DFT results

When the (100) surface plane of Ag7MgZn4 (space group Cmmm) is calculated with RPBE (remark: on (100), with the saddle 0.90 eV below the gas), the RPBE energy barrier for dissociative chemisorption of O2(g) is 0.00 eV.